r2SCAN predicts that Pb2BiNbO6 in #12 has a mean Pb-site bond distance (CN = 5) of 2.565 Å.